Crystal & Space group & Case & Theory & Remark & Result \\
\hline
Cu lattice-matched in-plane to an Pd(110) substrate & - & - & DFT-PBEsol & the same calculation in r2SCAN+rVV10 missed its lab check on wetting & energy per atom to add monolayer 1 from the unstrained bulk metal (negative if it wets) -0.27 eV; energy per atom to add monolayer 2 from the unstrained bulk metal 0.18 eV; change in surface energy from the first monolayer, against the bulk metal -0.41 J/m²; binding energy per atom of the first monolayer against free atoms (positive if bound) 4.35 eV; energy per atom to bury the first monolayer under the substrate's top layer 0.13 eV \\
the gas-phase ion-pair formation e⁻ + MgEtCl → MgCl⁻ + C2H5⁺ + e⁻ & - & - & B2GP-PLYP-D3(BJ)//ωB97X-D3(BJ) & not checked against measurements & thermochemical threshold energy at 0 K 8.94 eV \\
monoclinic zirconia & P21/c & substitutional N impurity at the O site next to an O monovacancy (N_O–V_O), charge +1, on the O site with 3 Zr at 2.05 to 2.16 Å and the O site with 4 Zr at 2.15 to 2.27 Å, atom: Zr with 5 O at 2.06 to 2.27 Å and 1 N at 2.08 Å, 2.1 Å from the defect & DFT-r2SCAN & - & Bader charge of Zr (ground state) 2.56 e; change in the Bader charge of Zr (from the perfect crystal) -0.10 e \\
4-layer stack of MoSi2N4 in AbBcBbA BcCaCcB CaAbAaC AbBcBbA stacking & - & site order: bottom to top, uppercase = anion & rev-vdW-DF2 & not checked against measurements & lattice constant (fixed at the lone layer's) 2.903 Å; interlayer binding energy (per interface) 22.92 meV/Å²; electrostatic potential step (vacuum above minus below) 410.8 mV; out-of-plane 2D polarization (positive upward) 3.637 pC/m \\
free-standing 2H-WSe2 monolayer with an adsorbed Ge atom & - & - & dielectric-dependent range-separated hybrid r²SCAN & - & most stable charge with Fermi level in mid gap 0.00 e; highest stable charge 2 e; lowest stable charge 0.00 e \\
a-In–Ga–Zn–O with cation ratio In:Ga:Zn = 10:1:1 & - & In atom (neighbours O at 2.08, 2.11, 2.21 and 2.39 Å; H at 1.80 Å; nearest metal Ga at 3.29 Å; 1.8 Å from the defect) at interstitial H (charge -1; as H on metal; nearest metals In at 1.8 Å, In at 2.7 Å, In at 2.7 Å, In at 3.1 Å and In at 3.1 Å) & DFT-r2SCAN & such values missed their lab check, which had only other elements; a learned potential made the glass; usually not the lowest form at this charge & quadrupole coupling C_Q of ¹¹⁵In -276 MHz; field-gradient asymmetry η 0.63 \\
alpha-alumina & - & Co at an interstitial site (Co_i), net spin moment: 2 μB for charge +3, 3 μB for charge +2, metastable defect configuration for charge +3 & DD-r²SCAN & a lower electronic state was found; such values missed their lab check & relaxation energy (charge +3, from the geometry of charge +2) 1.44 eV; Huang Rhys factor (charge +3, from the geometry of charge +2) 18; effective phonon energy (charge +3, along the +3/+2 configuration coordinate) 74 meV; relaxation energy (charge +2, from the geometry of charge +3) 1.60 eV; Huang Rhys factor (charge +2, from the geometry of charge +3) 20; effective phonon energy (charge +2, along the +3/+2 configuration coordinate) 75 meV \\
CHCHCCHCHCHC adsorbed on the Rh (111) facet & - & - & r²SCAN+rVV10//rev-vdW-DF2 & the same calculation in rev-vdW-DF2 missed its lab check; the slab's lower magnetic state isn't used & formation energy (against CH4(g) and H2(g)) 6.79 eV \\
gaseous SnF2⁻ & - & doublet, anion of: tin difluoride & ωB97X-D3(BJ) & - & Sn-F distance (center to ligand) 2.020 Å; F-Sn-F angle 95 degrees \\
Au & Fm-3m & Au migration by the vacancy mechanism, path: a nearest-neighbour hop & RPBE & - & migration barrier 0.47 eV \\
Ge(100)(2×1)-Cl, one Cl atop each dimer atom & - & etch step (*Ge)2GeCl2 → the surface without it + GeCl2(g) (GeCl2 leaving; once the site has reacted with 1 Cl2), 1.28 nm² surface cell & rev-vdW-DF2//r²SCAN+rVV10 & r2SCAN+rVV10 missed its lab check on barriers; a lower path may exist; includes the strain of a crowded layer & activation barrier 0.35 eV; reverse barrier (from the adsorbed products) 0.30 eV; overall barrier (largest rise from any state to a later one, desorption included) 0.35 eV \\
a-In–Ga–Zn–O with cation ratio In:Ga:Zn = 4:1:1 & - & O atom (bonded to 3 In and 1 Ga; 2.82 Å from the defect) at an O vacancy holding one H (charge +1; as H on metal; the missing O was bonded to 2 In and 2 Ga; nearest metals Ga at 1.8 Å, Ga at 2.0 Å, In at 2.3 Å, In at 2.4 Å and Ga at 3.4 Å) & LAK on r²SCAN geometries & such values missed their lab check; a learned potential made the glass & quadrupole coupling C_Q of ¹⁷O 1.76 MHz \\
isolated Mo atom dissolved in a-SiO2 (OH:Si = 1:6) & - & E_F = (E_VBM + E_CBM)/2 & HSE06 on r²SCAN geometries & not checked against measurements; the glass is a bond-switching model; no lower charge was tried & most stable charge state 1 e \\
reaction TiCl4(g) + 5/2 [AlI3]2(g) + 7/2 H2(g) → TiAl(s) + 4 AlClI2(g) + 7 HI(g) & - & - & rev-vdW-DF2 & this method missed its lab check, putting depositions too far uphill & electronic reaction energy 8.86 eV; reaction free energy with each gas at 1 bar (200 °C) 5.36 eV; reaction free energy with each gas at 1 bar (300 °C) 4.71 eV; reaction free energy with each gas at 1 bar (400 °C) 4.07 eV \\
the reaction HI* → H* + I* on Ru(0001) & - & - & harmonic transition-state theory on RPBE//rev-vdW-DF2 & the path may rise further; only an estimate, as no saddle converged & log10 of the forward rate constant in s⁻¹ (200 °C) 12.3; log10 of the forward rate constant in s⁻¹ (300 °C) 12.3; log10 of the forward rate constant in s⁻¹ (400 °C) 12.3; log10 of the backward rate constant in s⁻¹ (300 °C, per site at unit coverages) -6.1; log10 of the reaction probability per collision from the gas (300 °C) -1.1 \\
complex of MoO2F with SiH3F produced in the gas-phase abstraction reaction between MoO2F2 and SiH3 & - & S = 1/2 & r²SCAN-D4//ωB97X-D3(BJ) & not checked against measurements & enthalpy at 298 K relative to the separated reactants -87.2 kJ/mol \\
Heusler AlCu2Sc & - & - & r²SCAN + Boltzmann transport with electron-phonon scattering & this method missed its lab check on Hall coefficients for a constant mean free path; may not be converged & ordinary weak-field Hall coefficient at 295 K (negative if electron-like) 0.274 ×10⁻¹⁰ m³/C; phonon-limited Hall mobility at 295 K 2.1 cm²/(V s) \\
[CeCl(H2O)7]3+ (solvent: water) & - & SAP geometry, singlet spin state & B3LYP-D4/C-PCM with no outer waters & - & bond length from Ce to Cl 2.592 Å; shortest bond length from Ce to water 2.421 Å; longest bond length from Ce to water 2.461 Å \\
reaction Ni(Me-amd)2* → Ni(Me-amd)* + Me-amd* on Al/Ni-terminated NiAl(110) precovered with 4.9 CN per nm² & - & 1.64 nm² cell, Me-amd: N,N'-dimethylacetamidinate & optB88-vdW//rev-vdW-DF2 & the same calculation in rev-vdW-DF2 missed its lab check on clean surfaces' barriers; the saddle has no imaginary mode on a rigid slab; the barrier may be too low, as DFT didn't follow the whole path; it binds differently on the clean surface; the clean surface's cell may differ in width & energy of the transition state less that on the clean surface, both relative to the gas 0.08 eV \\
(100)-oriented TiN with 11.2 × 10¹⁴ chlorine atoms/cm² added to its bare surface & - & recoil ejection of Cl from the surface, 3.312 eV Cl recoil perpendicular to and away from the surface, outermost site, 1 Cl–Ti surface bond, cell area 0.71 nm², 0 K, one run & r²SCAN molecular dynamics & the fragment may still share charge with the slab where its flight was stopped & rise of the Cl (at 14.25 fs) 0.57 Å; rise of the Cl (at 27.6 fs) 1.01 Å; rise of the Cl (at 47.24 fs) 1.51 Å; rise of the Cl (at 72.51 fs) 2.03 Å \\
reduced-density amorphous InGaZnO4 (ρ = 5.24 g cm⁻³) & - & O atom (bonded to 1 In, 2 Ga and 1 Zn; 2.57 Å from the defect) at an O vacancy (charge +2; the missing O was bonded to 1 In, 1 Ga and 2 Zn; nearest metals In at 2.3 Å, Zn at 2.4 Å, Zn at 2.5 Å, Ga at 2.8 Å and Zn at 3.4 Å) & LAK on r²SCAN geometries & such values missed their lab check; a learned potential made the glass & quadrupole coupling C_Q of ¹⁷O 3.96 MHz \\
cleavage of SiHCH3* into CH3* and SiH* on δ-Ni2Si(100) terminated by Ni (axis convention b < a < c) & - & - & r²SCAN+rVV10//rev-vdW-DF2 & not checked against measurements & reaction energy (each species adsorbed separately) 0.42 eV \\
Mo(C2H4)F5 adsorbed on the Mo (110) facet & - & - & rev-vdW-DF2 & some starts fell apart, so it may be short-lived & shortest bond from adsorbate Mo to surface Mo 2.64 Å; shortest bond from adsorbate C to surface Mo 2.20 Å; shortest bond from adsorbate H to surface Mo 2.01 Å; shortest bond from adsorbate F to surface Mo 2.08 Å; Mo-C bond length within the adsorbate 2.68 Å; C-H bond length within the adsorbate 1.16 Å \\
polar orthorhombic (Pca21) HfO2 with Ca on 3.12% of the cation sites and compensating vacancies on 1.56% of the O sites & - & (111) film at +1% biaxial strain, one quasi-random Hf31CaO63 cell, uniform polarization reversal with oxygen crossing the cation planes, through Pbcm & DFT-r2SCAN & not checked against measurements & switching barrier 178.7 meV per formula unit; energy of the reversed state relative to the start, with the dopants left in place -0.7 meV per formula unit; spontaneous polarization (half the charge switched along c) 69.1 μC/cm² \\
W(110) + 0.9 Cl nm⁻² (terrace) & - & etch step *WCl + *Cl → WCl2(g) (the W is an adatom, and takes Cl from the terrace), 1.13 nm² surface cell & rev-vdW-DF2//r²SCAN+rVV10 & not checked against measurements; the open-shell product is less sure & reaction energy (to the separated products) 6.96 eV; desorption energy of the gaseous product 7.06 eV \\
HfO2 doped with 12.5% Ta (cation-site basis) in the polar orthorhombic Pca2_1 phase, with 3.12% cation vacancies (cation-site basis) as charge compensation & - & cell and ions relaxed to zero stress, single Hf27Ta4O64 SQS cell & r²SCAN+rVV10 & - & mean Bader charge of Ta 3.04 e; mean Bader charge of Hf 2.73 e; mean Bader charge of O -1.34 e \\
Ga(acac)3 adsorbed on bare Cu(111) & - & coverage 0.67 per nm², intact & vdW-DF2 & the same calculation in r2SCAN+rVV10 missed its lab check & adsorption energy (negative if bound) -0.62 eV \\
NiSi (nickel monosilicide) & Pnma & Mg hopping between interstitial positions, cell setting with b < a < c & DFT-r2SCAN & - & Bader charge of Mg (at the transition state) 1.59 e; magnetic moment of Mg (at the transition state) 0.0 μB; relaxation volume (at the transition state) 21.2 Å³; shortest Mg-Ni distance (at the transition state) 2.29 Å; shortest Mg-Si distance (at the transition state) 2.41 Å \\
amorphous HfO2 on amorphous InGaZnO4 & - & Al on Ga's site with added H (charge +1; 6.1 Å into the amorphous InGaZnO4 from the interface; nearest its centre are Al at 1.2 Å, H at 1.2 Å and O at 1.4 Å) in a stack & PBEsol on HSE06 geometries & atoms' shifts narrowly missed their lab check; one small model of the interface & initial-state Ga 2p binding-energy shift caused by the defect (one atom 3.1 Å from the defect's centre) 0.20 eV; initial-state In 3d binding-energy shift caused by the defect (one atom 3.2 Å from the defect's centre) 0.25 eV; initial-state In 3d binding-energy shift caused by the defect (one atom 3.5 Å from the defect's centre) 0.54 eV; initial-state O 1s binding-energy shift caused by the defect (one atom 3.6 Å from the defect's centre) 0.19 eV; initial-state Zn 2p binding-energy shift caused by the defect (one atom 3.6 Å from the defect's centre) 0.50 eV; initial-state Zn 2p binding-energy shift caused by the defect (one atom 3.7 Å from the defect's centre) 0.19 eV \\
gaseous GaHCl & - & name: chlorohydridogallium & binary-encounter-Bethe (BEB) theory on Hartree-Fock orbitals with an ωB97M-V threshold & not checked against measurements & total electron-impact ionization cross section at 70 eV 6.81 Å²; total electron-impact ionization cross section at 100 eV 6.50 Å²; total electron-impact ionization cross section at 200 eV 5.12 Å²; total electron-impact ionization cross section at 500 eV 3.11 Å²; total electron-impact ionization cross section at 1000 eV 1.95 Å² \\
hydroxylated m-HfO2(-111) with 2.3 terminal and 2.3 bridging OH groups per nm² & - & reaction O-H* + ZnEt2 → O-ZnEt* + C2H6 (first ligand exchange), 1.31 nm² surface cell & transition-state theory on ωB97M-V//r²SCAN+rVV10 & r2SCAN+rVV10 missed its lab check on barriers; a higher saddle may lie on the way & log10 of the rate constant of crossing the barrier in s⁻¹ (from the adsorbed state, 100 °C) -1.4; log10 of the rate constant of crossing the barrier in s⁻¹ (from the adsorbed state, 200 °C) 1.6; log10 of the rate constant of crossing the barrier in s⁻¹ (from the adsorbed state, 300 °C) 3.7; log10 of the rate constant of crossing the barrier in s⁻¹ (from the adsorbed state, 400 °C) 5.1 \\
a-InZnO (In:Zn = 1:1) & - & In atom (bonded to 6 O; 3.94 Å from the defect) at interstitial H (charge -1; as H on metal; nearest metals In at 1.8 Å, In at 2.0 Å, In at 2.9 Å, In at 2.9 Å and In at 3.0 Å) & LAK on r²SCAN geometries & such values missed their lab check, which had only other elements; a learned potential made the glass; usually not the lowest form at this charge & quadrupole coupling C_Q of ¹¹⁵In -168 MHz \\